Within DFT-PBE, Zn₄InScO₇ [P6₃/mmc, hexagonal] (+2% biaxial strain in the (0001) plane) is found to have a volume of 13.2 Å³ per atom.
W2CSi [R-3m] was studied in revPBE, where its volume equals 13.0 Å³ per atom.
L10 MnPd [P4/mmm] (+1.8% shear strain between [100] and [001]) was studied in DFT-PBE (remark: doubtful: the run may have ended in a false, metastable or unconverged electronic or spin state), where its density of states within about 0.4 eV of the Fermi level equals 0.477 states/eV per atom.
A15 V3Ga [Pm-3n] (+2.25% uniaxial strain along [001], other dimensions held) was studied in DFT-PBE, where its mean distance to the nearest neighbour equals 2.453 Å, its shortest distance from V to its first shell of neighbours equals 2.338 Å and its longest distance from V to its first shell of neighbours equals 2.998 Å.
willemite-II silicon nitride (-1.5% biaxial strain in the (110) plane) was studied in DFT-PBEsol (remark: doubtful), where its hole mass (harmonic mean over directions) equals 1.264 m_e.
Within vdW-DF-C09, SnNF [F4̄3m, cubic] (remark: doubtful) is found to have a longitudinal speed of sound in a polycrystal of 5.822 km/s, a transverse speed of sound in a polycrystal of 3.160 km/s and an elastic Debye temperature of 453.9 K.
Within DFT-PBE, Sn₂GeSi₃N₈ [C2, monoclinic] is found to have a volume of 11.8 Å³ per atom.
zinc-blende cadmium sulphide [F4̄3m, cubic] was studied in DFT-PBEsol, where its lattice constant a equals 5.817 Å, its density equals 4.875 g/cm³, its mean distance to the nearest neighbour equals 2.519 Å, its shortest distance from S to its first shell of neighbours equals 2.519 Å and its longest distance from S to its first shell of neighbours equals 2.519 Å. Experimentally, it has a = 5.832 Å (cubic, 300 K) and a density of 4.835 g/cm³ (hawleyite, X-ray density).